Compound & Symmetry & System & Theory & Remark & Result \\
\hline
Bi2O2BrI & P4mm & - & rev-vdW-DF2 & - & Voigt–Reuss–Hill shear modulus 22.75 GPa; Young's modulus E in the Hill approximation 56.45 GPa; C11 107.9 GPa; C12 47.33 GPa; C13 18.84 GPa \\
V3Zr3C2N4 & P3m1 & - & LDA & - & calculated band gap Eg 0.00 eV \\
LiCd2AlSe4 & I-42m & - & MN15 & - & volume 25.7 Å³ per atom \\
Al2AsSb & P3m1 & +1% biaxial strain in the (0001) plane, other dimensions held & PBE0 & - & calculated direct band gap 1.478 eV \\
Al2Zn3O6 & R3m & - & r2SCAN & - & lowest zone-center optical phonon frequency (negative if imaginary) 60.83 cm-1; lattice thermal conductivity at 300 K, averaged over x, y and z 13.13 W/m·K; lattice thermal conductivity κ⊥ (normal to c) at 300 K 15.87 W/m·K; κph ∥ c at 300 K 7.659 W/m·K; isotropic average of the lattice thermal conductivity tensor at 300 K in the absence of isotopic disorder 13.73 W/m·K \\
GaCd2AuTe4 & I-42m & - & HSE06 & - & volume 32.6 Å³ per atom \\
CaSr3O4 & Pm-3m & - & PBEsol & without LO-TO splitting & ω_max(Γ) 336 cm-1 \\
VCa2AsO7 & Cm & ε_[100] = +1%, uniaxial & PBEsol & - & strain-induced change in total energy 0.437 meV per atom; σ (uniaxial, tension positive) 0.973 GPa \\
Y2Sr3O6 & I4/mmm & - & r2SCAN & - & electron effective mass 0.41 mₑ \\
ZrNBr & Pmmn & - & PET-OMAD-S+D3(BJ) (machine-learned potential) & - & lattice thermal conductivity at 300 K, averaged over x, y and z 6.121 W/m·K; isotropic average of the lattice thermal conductivity tensor at 300 K in the absence of isotopic disorder 6.196 W/m·K \\
ZnSiN2 & I-42d & - & r2SCAN+D3(BJ) & - & harmonic mean of the directional hole effective masses 1.185 mₑ \\
Ti6CdLi2C3 & Cm & - & r2SCAN & doubtful & volume 15.0 Å³ per atom \\